r²SCAN-D4 on a saddle from the learned potential OrbMol-v2 run on gas-phase abstraction SiH(N(CH3)2)3 + F → Si(N(CH3)2)3 + HF (remark: not checked against measurements; DFT didn't confirm this saddle) finished: transition-state electronic energy relative to the separated reactants (doublet path) = -7.9 kJ/mol
r²SCAN-D4 on a saddle from the learned potential OrbMol-v2 run on the gas-phase oxidative addition TaHCp2 + Si2H6 → TaH(SiH3)2Cp2 (remark: not checked against measurements; DFT didn't confirm this saddle; strong spin-orbit coupling is left out) finished: transition-state electronic energy relative to the separated reactants (triplet path) = 91.7 kJ/mol
r²SCAN-D4 on a saddle from the learned potential OrbMol-v2 run on homogeneous gas-phase protolytic reaction between Pt(CH₃O)F₅ and CH₃OH producing Pt(CH₃O)₂F₄ and HF (remark: not checked against measurements; DFT didn't confirm this saddle; a species has a lower, rearranged form; strong spin-orbit coupling is left out) finished: transition-state electronic energy relative to the separated reactants (triplet path, step 1 of 2) = 37.8 kJ/mol
ωB97M-V on a saddle from the learned potential OrbMol-v2 run on oxidative addition reaction Mo(CO)₅ + GeH₄ → MoH(GeH₃)(CO)₅ in the gas phase (remark: not checked against measurements; DFT didn't confirm this saddle) finished: transition-state electronic energy relative to the separated reactants (singlet path, step 2 of 2) = 196.9 kJ/mol
PBE0-D3(BJ) on a saddle from the learned potential OrbMol-v2 run on gas-phase silylation reaction ReF₆ + Si₂H₆ → Re(SiH₃)F₅ + SiH₃F (remark: not checked against measurements; DFT didn't confirm this saddle; strong spin-orbit coupling is left out) finished: transition-state electronic energy relative to the separated reactants (doublet path) = 114.7 kJ/mol
PW6B95-D3(BJ) on a saddle from the learned potential OrbMol-v2 run on homogeneous gas-phase protolytic reaction between WO(NH₂)Cl₃ and NH₃ producing WO(NH₂)₂Cl₂ and HCl (remark: not checked against measurements; DFT didn't confirm this saddle) finished: transition-state electronic energy relative to the separated reactants (singlet path) = 15.5 kJ/mol
r²SCAN-D4 on a saddle from the learned potential OrbMol-v2 run on WO(CH₃)Cl₃ + Al(CH₃)₃ → WO(CH₃)₂Cl₂ + Al(CH₃)₂Cl (gas-phase ligand exchange) (remark: not checked against measurements; DFT didn't confirm this saddle) finished: transition-state electronic energy relative to the separated reactants (singlet path, step 1 of 2) = -33.9 kJ/mol
ωB97M-V on a saddle from the learned potential OrbMol-v2 run on gas-phase protolysis TiCpCl3 + N2H4 → Ti(NH2NH)CpCl2 + HCl (remark: not checked against measurements; DFT didn't confirm this saddle) finished: transition-state electronic energy relative to the separated reactants (singlet path, step 2 of 2) = -7.4 kJ/mol
ωB97M-V on a saddle from the learned potential OrbMol-v2 run on gas-phase reaction Ir(hfac)(CO)₂ + HCOOH → Ir(HCOO)(CO)₂ + Hhfac, Hhfac: hexafluoroacetylacetone (enol), hfac: hexafluoroacetylacetonate (remark: not checked against measurements; DFT didn't confirm this saddle) finished: transition-state electronic energy relative to the separated reactants (singlet path) = 15.6 kJ/mol
ωB97M-V on a saddle from the learned potential OrbMol-v2 run on the gas-phase abstraction Cu(dmap)2 + H → Cu(CH3N(CH3)CH2CH(CH2)O)(dmap) + H2, dmap: 1-dimethylamino-2-propoxide (remark: not checked against measurements; DFT didn't confirm this saddle) finished: transition-state electronic energy relative to the separated reactants (singlet path) = 170.3 kJ/mol
ωB97M-V on a saddle from the learned potential OrbMol-v2 run on gas-phase oxidative addition Cu(hfac) + HCl → CuH(hfac)Cl, hfac: hexafluoroacetylacetonate (remark: not checked against measurements; DFT didn't confirm this saddle) finished: transition-state electronic energy relative to the separated reactants (triplet path) = 277.2 kJ/mol
PBE0-D3(BJ) on a saddle from the learned potential OrbMol-v2 run on VCl₄ + Zn(C₂H₅)₂ → V(C₂H₅)Cl₃ + Zn(C₂H₅)Cl (gas-phase ligand exchange) (remark: not checked against measurements; DFT didn't confirm this saddle) finished: transition-state electronic energy relative to the separated reactants (doublet path) = -13.2 kJ/mol